{"compound": "molybdenite (moly disulfide)", "space_group": "P6₃/mmc", "system": "Cu interstitial", "method": "DD-RSH-CAM", "nearest-neighbour distance d_NN of Cu (neighbour: S), charge +1 [Å]": 2.16, "nearest-neighbour distance d_NN of Cu (neighbour: S), charge 0 [Å]": 2.16}